initially clean Cu(111) surface with F at a coverage of 1.5 × 10¹⁴ cm⁻², recoil ejection of F from the surface, outward normal impulse on an outermost fluorine atom bound to the surface via 3 copper neighbors, 0.66 nm² simulation cell at 0 K by r2SCAN+rVV10 on r2SCAN geometries (remark: the same calculation in r2SCAN missed its lab check on differences between elements' cohesive energies) => frozen-geometry removal energy E$_{rem}$ of neutral F 4.24 eV
reaction Ni(Me-amd)* → Ni(CH3NC(CH2)NCH3)* + H* on Si-terminated NiSi2(111), Me-amd: N,N'-dimethylacetamidinate by rev-vdW-DF2 (remark: this method puts whole depositions too far uphill) => reaction energy relative to isolated adsorbed species, without coadsorbate interactions 0.93 eV
gas-phase reaction GeMe3(OSiH3) → GeMe2(OSiH3) + Me by a collision-limit estimate on ωB97M(2)//PBE0-D3(BJ) (remark: not checked against measurements) => log10 of the upper-bound first-order rate constant (s⁻¹) in the high-pressure limit at 200 °C -19.5, log10 of the upper-bound first-order rate constant (s⁻¹) in the high-pressure limit at 300 °C -12.9, log10 of the upper-bound first-order rate constant (s⁻¹) in the high-pressure limit at 400 °C -8.2
clean Si(100)-p(2×2) buckled-dimer surface after addition of 5.1 HF per nm², recoil ejection of H from the surface, H recoil perpendicular to and away from the surface, outermost site, 1 H–Si surface bond, cell area 1.18 nm², 0 K by r2SCAN => interatomic distance in the H–Si bond to the surface before momentum transfer 1.48 Å, pre-kick Bader charge of the kicked H -0.59 e
(110) surface of molybdenum with a 2×1 superstructure of oxygen in threefold hollows at half-monolayer coverage, surface O atom (bonded to 3 Mo, and to B of the adsorbate; 0.1 Å above the adsorbate-free surface's top heavy atom) beside intact adsorbed BF3, coverage 0.89 × 10¹⁴ cm⁻² by r2SCAN on r2SCAN+rVV10 geometries => Bader charge on O in the ground state -1.31 e, Bader charge on core-ionised O, counting the hole's positive charge -0.86 e
bare AlN(10-10), gain peak (mostly the antisymmetric deformation of CH3 bonded to N; the lower in wavenumber of 2 such) in the infrared difference spectrum (after less before, reacting groups only, field normal to the surface, 20 cm-1 line width) of the step SiMe3(NMe2) → SiMe3* + NMe2*, 0.9 nm² supercell by r2SCAN+rVV10 (remark: the product may have lower forms) => harmonic frequency ω 1428 cm⁻¹
cleavage of hydrogen from surface-bound NH$_3$, with NH$_2$ and H both staying adsorbed, on Al$_3$Ti(110) terminated by aluminum by rev-vdW-DF2 => d$_{TS}$(N-H), breaking bond 1.57 Å, magnitude of the TS imaginary frequency with the slab atoms held fixed 1232 cm⁻¹, q$_{Bader}$(ads) at the TS -0.96 e, ZPVE correction to the forward barrier height -0.24 eV
the reaction CH2* + O* → CH* + OH* on Rh(111) by RPBE//rev-vdW-DF2 (remark: not checked against measurements) => reaction energy relative to isolated adsorbed species, without coadsorbate interactions -0.25 eV
dissociative attachment process e + FeOF → O⁻ + FeF in the gas phase by B2GP-PLYP-D3(BJ)//ωB97X-D3(BJ) (remark: not checked against measurements; a ground state's spin is unsure) => thermochemical threshold at 0 K 3.04 eV
β-Si$_3$N$_4$(0001) with 6.0 OH/nm² and 6.0 NH/nm², reaction O-H* + MoCl5 → O-MoCl4* + HCl at a full inhibitor layer of (dimethylamino)trimethylsilane (bound by SiMe3(NMe2) + H* → SiC3H9* + C2H7N; 2.0 per nm²), less one molecule per cell,, 1.50 nm² surface unit cell by optB88-vdW//r2SCAN+rVV10 (remark: not checked against measurements; from a constrained structure, not a true saddle; the slab has a lower form) => apparent barrier (transition state vs. separated reactants) -0.39 eV, activation barrier from the adsorbed state 1.07 eV, ΔE$_{TS}$, inhibited minus uninhibited surface, each at its best site -0.37 eV
gas-phase reaction PtCpMe3 → PtMe3 + Cp by ωB97M-V//PBE0-D3(BJ) (remark: not checked against measurements) => bond dissociation enthalpy, ΔH_298 308.2 kJ mol⁻¹, reaction free energy at 298 K and 1 bar 244 kJ mol⁻¹, reaction free energy at 500 K and 1 bar 201 kJ mol⁻¹, reaction free energy at 700 K and 1 bar 158 kJ mol⁻¹
Ti$_2$CN (I4$_1$/amd), Al-for-Ti substitution ($\mathrm{Al_{Ti}}$), ordered phase of the alloy by r2SCAN (remark: not checked against measurements) => solution energy of Al relative to bulk Al and bulk Ti 2.25 eV
cubic boron monoarsenide (F-43m), N-for-As substitution ($\mathrm{N_{As}}$), 1E20 defects/cm3, defect charge -1 e, 1 unpaired e⁻, N relaxed away from the ideal site, free-carrier scattering not included by r2SCAN + T-matrix and Boltzmann transport (remark: this method missed its lab check on dopants that give free carriers; leaves out scattering by the defect's spin or reorientation) => lattice thermal conductivity at 300 K with defect scattering from the mass difference only 231 W/mK, phonon thermal conductivity at 300 K with defect-induced force-constant changes but no mass difference 140 W/mK
ferroelectric lithium metaniobate (R3c), Zn interstitial defect ($\mathrm{Zn_{i}}$) by r2SCAN (remark: the guest may have taken a host atom's site) => nearest-neighbour Zn–O distance, charge state +2 1.97 Å
isolated Pb atom on suspended single-layer h-BN containing a hexavacancy whose 6 edge atoms are each passivated by one H, at the relaxed adatom position by r2SCAN+rVV10 => Bader charge of Pb 0.03 e, local magnetic moment on the Pb atom from Hirshfeld partitioning 1.67 μ_B, net spin moment 2 μ_B, minimum Pb–N distance 2.67 Å
ligand-exchange pathway from Pt(CH$_2$CHCH$_2$)$_2$ + Al(CH$_3$)$_3$ to Pt(CH$_2$CHCH$_2$)(CH$_3$) + Al(CH$_2$CHCH$_2$)(CH$_3$)$_2$ in the gas phase by transition-state theory with Eckart tunneling on r2SCAN-D4//ωB97X-D3(BJ) (remark: not checked against measurements; in ωB97M-V at 300 °C it's limited by the products' separation, so only an upper bound) => log₁₀ of the rate coefficient in cm³ molecule⁻¹ s⁻¹ at 100 °C in the high-pressure limit -23.0, log₁₀ of the rate coefficient in cm³ molecule⁻¹ s⁻¹ at 200 °C in the high-pressure limit -19.7, log₁₀ of the rate coefficient in cm³ molecule⁻¹ s⁻¹ at 300 °C in the high-pressure limit -17.8, log₁₀ of the rate coefficient in cm³ molecule⁻¹ s⁻¹ at 400 °C in the high-pressure limit -17.1